Relaxed structures from a DFT study of interstitial Mg at the perfect screw dislocation in BN (F-43m)

They can include metastable forms and reference structures, such as a clean host or a free molecule. Learned potentials proposed many of the starting structures, and made any amorphous part.

The defect in the dipole's cell (B288MgN288), relaxed in r2SCAN:
577
Lattice="13.5706 -12.5353 1.2763 13.1723 12.5353 -1.2763 0 0 10.2107" pbc="T T T"
B 9.38 6.487 -0.505
N 9.385 8.033 -0.495
N 10.88 3.878 -0.365
N 12.352 5.969 -0.353
B 18.256 6.573 -0.411
B 10.867 8.56 -0.385
N 15.317 3.926 -0.269
B 12.357 4.409 -0.321
B 16.781 4.472 -0.313
N 16.782 6.033 -0.348
B 13.826 6.509 -0.323
N 13.823 8.071 -0.306
B 15.29 8.616 -0.291
N 10.869 10.116 -0.322
N 13.875 1.816 -0.155
B 15.328 2.361 -0.185
N 15.275 10.183 -0.219
B 12.318 10.664 -0.219
N 12.476 -0.294 0.032
N 16.831 -0.24 0.027
B 9.508 0.196 0.011
B 13.915 0.249 -0.017
B 2.743 0.279 0.008
B 16.914 -1.809 0.183
B 7.049 0.391 0.238
N 2.702 1.848 0.161
B 4.155 2.397 0.243
N 11.049 -2.398 0.26
N 8.154 -0.38 0.253
N 4.156 3.952 0.334
N 19.969 -2.328 0.438
B 5.636 4.476 0.447
N 9.572 -4.471 0.474
B 19.953 -3.9 0.485
B 8.085 -1.85 0.491
N 7.129 1.867 0.496
B 20.357 0.472 0.641
N 21.961 3.998 0.648
B 7.133 6.531 0.583
N 8.062 -6.488 0.66
B 21.476 -1.917 0.735
B 21.926 2.449 0.688
B 6.571 -3.881 0.782
N 6.571 -2.323 0.822
B 8.649 2.331 0.783
N 8.64 3.89 0.751
B 10.131 4.403 0.85
N 10.125 5.961 0.821
N 18.997 6.062 0.835
N 5.085 -4.406 0.875
N 21.611 -0.315 0.93
N 20.452 1.988 0.878
B 18.984 4.516 0.873
B 11.609 6.485 0.894
B 16.041 6.543 0.944
N 11.609 8.042 0.908
B 17.52 2.401 1.047
N 13.105 3.895 0.991
N 17.52 3.964 0.963
B 14.573 4.437 0.992
N 14.569 5.999 0.958
N 16.037 8.107 0.959
B 13.08 8.584 0.971
N 13.07 10.15 1.041
B 3.558 -1.807 1.071
N 11.663 1.792 1.076
N 16.073 1.85 1.122
B 13.122 2.332 1.077
B 14.524 10.697 1.091
N 25.852 -0.298 1.202
N 3.503 -0.235 1.238
N 10.293 -0.319 1.346
N 14.668 -0.267 1.306
N 19.06 -0.198 1.27
B 0.548 0.245 1.263
B 11.72 0.222 1.266
B 4.925 0.325 1.321
B 16.104 0.281 1.258
B 14.711 -1.833 1.432
N 11.802 -10.742 1.521
B 13.294 -10.206 1.487
N 13.255 -2.375 1.472
N 17.698 -2.323 1.532
B 10.301 -1.874 1.533
B 19.161 -1.759 1.536
N 4.906 1.88 1.515
N 13.285 -8.634 1.569
B 14.763 -8.094 1.565
N 14.761 -6.53 1.59
B 16.239 -5.991 1.608
N 11.797 -4.469 1.617
N 16.236 -4.428 1.582
B 13.269 -3.935 1.555
B 17.715 -3.891 1.615
B 24.22 2.318 1.63
N 10.311 -6.532 1.747
N 19.213 -6.508 1.743
B 11.799 -6.022 1.653
N 8.837 -2.408 1.714
B 6.365 2.412 1.697
B 10.295 -8.069 1.763
N 20.71 -4.445 1.845
B 8.826 -3.933 1.795
N 22.672 1.849 1.826
N 6.386 3.946 1.771
B 7.885 4.436 1.937
N 7.886 5.991 1.927
B 7.311 -5.955 2
N 7.322 -4.414 1.986
B 22.211 -3.967 2.006
N 22.222 -2.417 2.048
B 22.457 0.294 1.967
B 21.225 4.51 1.969
B 9.378 6.491 2.045
N 19.735 3.995 2.115
B 18.257 6.574 2.147
N 9.381 8.045 2.051
B 4.338 -3.889 2.204
B 23.699 -1.881 2.221
B 5.791 -1.786 2.248
N 9.429 1.777 2.222
B 19.73 2.449 2.17
N 10.88 3.878 2.187
B 12.357 4.408 2.23
B 16.782 4.472 2.244
N 12.353 5.966 2.195
N 16.782 6.034 2.208
B 13.827 6.508 2.227
N 13.825 8.071 2.242
B 10.868 8.558 2.159
N 10.869 10.114 2.221
N 4.323 -2.321 2.276
N 18.279 1.89 2.332
B 10.897 2.311 2.274
N 15.317 3.927 2.286
B 15.292 8.616 2.26
N 15.279 10.183 2.331
B 12.329 10.663 2.328
N 13.877 1.817 2.4
B 15.33 2.363 2.371
N 1.312 -0.268 2.5
N 23.706 -0.31 2.466
N 5.701 -0.201 2.522
B 25.109 0.231 2.517
B 13.918 0.25 2.539
B 18.315 0.338 2.467
N 12.478 -0.293 2.586
N 16.886 -0.233 2.581
B 9.508 0.197 2.565
B 2.75 0.282 2.557
N 14.066 -10.716 2.704
B 15.525 -10.171 2.737
N 15.474 -2.347 2.748
B 12.506 -1.856 2.726
B 16.939 -1.802 2.738
N 2.71 1.85 2.71
N 15.512 -8.605 2.825
N 14.015 -4.451 2.84
B 15.489 -3.912 2.827
N 11.05 -2.396 2.813
N 8.154 -0.379 2.806
B 7.05 0.393 2.789
B 4.159 2.399 2.794
B 12.542 -8.113 2.885
B 16.984 -8.065 2.875
N 12.54 -6.549 2.903
N 16.985 -6.505 2.904
B 14.019 -6.014 2.869
N 18.47 -4.413 2.949
B 11.053 -3.946 2.906
N 4.158 3.953 2.885
N 11.048 -8.64 2.952
B 18.467 -5.978 2.973
N 9.572 -4.465 3.031
B 19.96 -3.895 3.039
N 19.974 -2.317 2.991
B 8.085 -1.848 3.046
N 7.129 1.868 3.048
B 5.637 4.476 2.999
B 9.563 -6.002 3.073
B 21.996 2.416 3.144
B 7.133 6.531 3.135
N 8.063 -6.487 3.219
N 21.986 3.955 3.164
B 6.571 -3.879 3.34
B 21.482 -1.855 3.251
N 21.6 -0.284 3.332
B 8.648 2.331 3.335
N 8.639 3.89 3.303
N 5.084 -4.404 3.432
N 6.571 -2.32 3.378
N 20.489 1.907 3.407
B 10.129 4.404 3.401
B 18.999 4.497 3.418
N 10.123 5.96 3.369
N 19.002 6.051 3.387
B 11.61 6.479 3.44
N 11.613 8.026 3.447
N 13.104 3.896 3.544
N 17.528 3.958 3.515
B 14.572 4.437 3.545
N 14.568 6 3.511
B 16.039 6.543 3.497
N 16.036 8.107 3.512
B 13.082 8.577 3.518
B 3.561 -1.807 3.623
B 20.418 0.443 3.583
N 11.662 1.792 3.628
B 13.122 2.332 3.63
B 17.535 2.398 3.602
N 13.079 10.14 3.584
B 14.531 10.694 3.64
N 25.878 -0.3 3.746
N 16.084 1.849 3.673
N 3.508 -0.234 3.788
B 0.571 0.247 3.812
B 11.72 0.222 3.819
B 16.126 0.283 3.81
N 10.292 -0.319 3.899
N 14.679 -0.265 3.854
N 19.124 -0.203 3.881
B 22.952 0.244 3.854
B 4.928 0.326 3.873
N 11.862 -10.732 4.043
B 13.322 -10.194 4.028
N 13.258 -2.374 4.024
B 14.717 -1.831 3.983
N 13.297 -8.628 4.118
B 14.769 -8.089 4.116
N 14.764 -6.527 4.142
N 16.238 -4.426 4.134
B 13.27 -3.935 4.107
N 17.709 -2.322 4.089
B 10.3 -1.874 4.087
B 19.19 -1.796 4.128
N 4.906 1.881 4.068
B 11.799 -6.026 4.205
B 16.241 -5.989 4.16
N 11.798 -4.47 4.169
B 17.718 -3.893 4.169
N 22.81 1.801 4.201
B 10.312 -8.097 4.298
N 10.315 -6.544 4.295
N 19.213 -6.508 4.295
B 8.825 -3.934 4.35
N 8.836 -2.408 4.269
B 6.365 2.412 4.25
N 6.385 3.945 4.324
N 20.707 -4.446 4.394
B 7.318 -5.969 4.549
N 7.322 -4.419 4.541
B 7.883 4.435 4.489
B 21.245 4.463 4.504
N 7.883 5.987 4.478
B 22.202 -3.955 4.552
N 22.212 -2.402 4.59
B 9.374 6.49 4.593
N 9.377 8.036 4.597
B 19.737 2.424 4.746
N 10.879 3.878 4.739
N 19.751 3.964 4.659
N 12.352 5.966 4.747
B 18.258 6.567 4.695
B 10.872 8.533 4.697
N 10.885 10.05 4.742
B 4.337 -3.889 4.758
N 4.322 -2.321 4.829
B 23.703 -1.92 4.764
B 5.79 -1.786 4.802
N 9.427 1.777 4.775
B 10.896 2.312 4.826
N 15.317 3.926 4.837
B 12.356 4.409 4.782
B 16.784 4.469 4.794
N 16.781 6.031 4.759
B 13.825 6.508 4.78
N 13.823 8.069 4.794
B 15.29 8.615 4.813
N 23.717 -0.362 4.935
N 13.877 1.817 4.95
N 18.286 1.879 4.891
B 15.333 2.362 4.922
N 15.277 10.182 4.884
B 12.337 10.636 4.867
N 1.33 -0.27 5.047
N 12.477 -0.294 5.136
N 5.7 -0.201 5.077
N 16.884 -0.237 5.131
B 9.507 0.196 5.117
B 13.92 0.25 5.088
B 25.149 0.206 5.058
B 2.757 0.281 5.109
B 18.314 0.323 5.072
N 14.088 -10.715 5.249
B 15.535 -10.17 5.288
N 15.472 -2.348 5.299
B 12.506 -1.857 5.277
B 16.936 -1.807 5.292
B 7.049 0.392 5.344
N 2.71 1.85 5.266
B 4.157 2.398 5.349
B 11.107 -10.206 5.408
N 15.516 -8.605 5.378
B 12.552 -8.11 5.436
B 16.984 -8.066 5.428
B 14.02 -6.013 5.421
N 14.016 -4.451 5.392
B 15.488 -3.913 5.38
N 11.049 -2.398 5.365
N 8.153 -0.379 5.359
N 4.157 3.951 5.44
N 11.076 -8.639 5.495
N 12.545 -6.548 5.455
N 16.984 -6.508 5.456
B 18.464 -5.982 5.526
N 18.463 -4.423 5.502
B 11.051 -3.951 5.458
N 19.951 -2.345 5.539
B 9.566 -6.019 5.62
N 9.572 -4.474 5.582
B 19.95 -3.908 5.593
B 8.084 -1.849 5.599
N 7.128 1.867 5.601
B 5.635 4.474 5.553
B 22.031 2.317 5.67
N 22.007 3.895 5.696
B 7.128 6.526 5.688
N 8.072 -6.516 5.763
B 21.461 -1.878 5.831
B 6.571 -3.883 5.89
N 6.57 -2.322 5.931
B 8.647 2.331 5.888
N 8.638 3.889 5.856
N 10.123 5.958 5.922
N 19.003 6.043 5.931
N 5.084 -4.407 5.983
N 21.542 -0.401 6.027
N 20.515 1.869 5.968
B 10.128 4.403 5.953
B 18.998 4.489 5.964
B 11.608 6.479 5.996
B 16.038 6.542 6.048
N 11.612 8.023 6.006
N 13.103 3.896 6.096
N 17.527 3.954 6.064
B 14.572 4.437 6.097
N 14.567 6 6.064
N 16.034 8.106 6.065
B 13.079 8.575 6.074
N 13.074 10.135 6.14
B 3.559 -1.807 6.177
B 22.973 0.086 6.199
B 20.44 0.383 6.181
N 11.662 1.792 6.18
N 16.08 1.847 6.223
B 13.121 2.332 6.181
B 17.533 2.393 6.159
B 14.524 10.692 6.196
N 25.922 -0.325 6.27
N 3.506 -0.235 6.345
N 14.67 -0.267 6.401
N 19.087 -0.214 6.418
B 0.585 0.238 6.358
B 11.718 0.221 6.37
B 4.926 0.325 6.428
B 16.114 0.278 6.362
B 14.71 -1.834 6.533
N 10.291 -0.32 6.45
N 11.903 -10.75 6.563
B 13.337 -10.203 6.573
N 13.254 -2.377 6.575
N 17.694 -2.33 6.641
B 10.3 -1.876 6.638
N 22.911 1.663 6.602
N 4.904 1.88 6.623
N 13.302 -8.632 6.671
B 14.768 -8.092 6.67
N 14.763 -6.529 6.695
B 16.238 -5.992 6.713
N 11.796 -4.475 6.721
N 16.233 -4.43 6.687
B 13.267 -3.938 6.659
B 17.71 -3.898 6.723
B 19.171 -1.799 6.672
B 10.318 -8.122 6.841
N 10.315 -6.559 6.845
N 19.209 -6.513 6.849
B 11.797 -6.034 6.756
N 8.836 -2.412 6.82
B 6.363 2.411 6.804
N 20.7 -4.458 6.948
B 8.825 -3.94 6.899
N 6.384 3.944 6.877
B 7.882 4.434 7.043
B 21.224 4.463 7.038
N 7.882 5.985 7.033
B 7.319 -5.98 7.09
N 7.324 -4.427 7.087
B 22.2 -3.971 7.108
B 9.377 6.485 7.149
N 22.212 -2.449 7.151
N 19.742 3.965 7.202
B 18.257 6.569 7.242
N 9.381 8.024 7.157
B 4.336 -3.891 7.308
B 23.718 -1.973 7.279
N 23.812 -0.54 7.272
N 9.427 1.776 7.328
B 19.73 2.419 7.306
N 10.879 3.878 7.292
B 12.356 4.409 7.336
B 16.782 4.47 7.343
N 12.351 5.967 7.304
N 16.781 6.031 7.309
B 13.824 6.509 7.334
B 10.872 8.535 7.263
N 10.885 10.057 7.313
N 4.32 -2.322 7.382
B 5.79 -1.788 7.354
N 18.276 1.874 7.438
B 10.896 2.311 7.378
N 15.316 3.926 7.388
N 13.821 8.07 7.351
B 15.288 8.615 7.367
N 15.273 10.181 7.44
B 12.325 10.64 7.434
N 13.874 1.816 7.501
B 15.329 2.361 7.472
N 1.319 -0.274 7.607
N 5.699 -0.202 7.631
B 25.14 0.103 7.561
B 13.914 0.249 7.639
B 18.297 0.297 7.624
N 12.474 -0.295 7.688
N 16.851 -0.241 7.672
B 9.507 0.196 7.669
B 2.748 0.279 7.667
N 14.076 -10.724 7.81
B 15.525 -10.173 7.848
B 12.503 -1.859 7.829
B 16.915 -1.81 7.838
N 2.703 1.847 7.822
B 11.116 -10.257 7.908
N 15.511 -8.608 7.933
N 14.011 -4.456 7.945
B 15.481 -3.918 7.932
N 11.048 -2.4 7.917
N 15.46 -2.354 7.851
N 8.153 -0.381 7.911
B 7.049 0.391 7.896
B 4.154 2.397 7.904
N 11.066 -8.663 8.045
B 12.542 -8.124 7.988
B 16.981 -8.068 7.982
N 12.54 -6.556 8.008
N 16.981 -6.51 8.01
B 14.016 -6.019 7.974
B 11.05 -3.953 8.009
N 4.155 3.951 7.993
B 18.462 -5.984 8.079
N 9.571 -4.477 8.132
N 18.459 -4.425 8.055
B 19.947 -3.905 8.141
N 19.941 -2.339 8.079
B 8.084 -1.851 8.149
B 5.634 4.474 8.106
B 9.566 -6.024 8.164
N 7.128 1.867 8.155
B 7.129 6.528 8.24
N 8.069 -6.521 8.303
Mg 23.05 0.727 8.285
N 21.965 3.966 8.259
B 6.572 -3.885 8.438
B 21.465 -1.867 8.369
B 8.648 2.331 8.441
N 8.639 3.889 8.409
N 5.084 -4.408 8.532
N 6.571 -2.324 8.481
B 10.13 4.403 8.507
B 18.988 4.506 8.515
N 10.125 5.958 8.479
N 19 6.052 8.48
N 20.424 1.938 8.575
B 21.757 2.564 8.602
N 13.104 3.896 8.649
N 17.523 3.959 8.614
B 14.572 4.437 8.649
N 14.568 6 8.617
B 11.608 6.483 8.555
B 16.039 6.543 8.601
N 11.609 8.034 8.571
N 16.035 8.106 8.617
B 13.077 8.58 8.633
B 3.557 -1.808 8.73
N 21.505 -0.415 8.736
N 11.662 1.792 8.733
B 13.12 2.332 8.734
B 17.524 2.395 8.705
N 13.069 10.141 8.704
N 25.875 -0.333 8.844
N 16.072 1.847 8.773
B 14.519 10.693 8.753
N 3.502 -0.236 8.899
N 18.965 -0.236 8.93
B 0.547 0.231 8.922
B 11.718 0.221 8.923
B 16.1 0.277 8.908
N 10.292 -0.32 9.003
N 14.662 -0.269 8.954
B 4.924 0.324 8.981
N 11.824 -10.793 9.13
B 13.29 -10.225 9.147
N 13.251 -2.378 9.129
B 14.706 -1.835 9.087
B 20.327 0.381 9.135
N 13.282 -8.644 9.229
B 14.76 -8.1 9.223
N 14.758 -6.534 9.248
N 16.229 -4.435 9.24
B 13.266 -3.939 9.212
N 17.677 -2.34 9.192
B 10.3 -1.876 9.19
B 19.126 -1.781 9.181
N 4.904 1.88 9.175
B 11.797 -6.031 9.306
B 16.234 -5.996 9.266
N 11.794 -4.474 9.273
B 17.705 -3.901 9.274
B 10.314 -8.111 9.39
N 10.311 -6.555 9.395
N 19.21 -6.512 9.402
B 8.826 -3.939 9.449
N 8.837 -2.411 9.371
B 6.364 2.411 9.357
N 6.385 3.945 9.43
N 20.704 -4.453 9.502
B 7.314 -5.972 9.64
N 7.324 -4.425 9.637
N 22.658 2.027 9.579
B 7.884 4.436 9.596
N 7.885 5.989 9.586
B 22.21 -3.984 9.663
N 22.227 -2.464 9.714
B 21.194 4.531 9.66
B 23.726 -1.938 9.824
N 19.716 4.016 9.772
B 4.337 -3.891 9.86
N 4.321 -2.322 9.934
B 5.79 -1.788 9.905
N 23.732 -0.43 9.932
B 22.339 -0.222 9.928
N 9.429 1.776 9.881
B 10.897 2.311 9.932
B 19.682 2.479 9.871
N 18.249 1.889 9.996
N 1.306 -0.273 10.163
N 5.7 -0.201 10.182
B 25.044 0.193 10.184
B 18.251 0.295 10.157
N 14.052 -10.728 10.37
B 15.515 -10.176 10.4
N 15.46 -2.354 10.406
B 12.504 -1.858 10.383
N 15.506 -8.61 10.486
B 12.547 -8.104 10.543
B 16.98 -8.068 10.535
B 14.017 -6.014 10.527
N 14.012 -4.453 10.498
B 15.482 -3.916 10.486
N 11.061 -8.603 10.618
N 12.542 -6.546 10.561
N 16.981 -6.509 10.562
B 18.464 -5.981 10.631
N 18.465 -4.418 10.607
B 11.052 -3.95 10.562
B 11.002 -10.115 10.657
B 9.566 -6.01 10.723
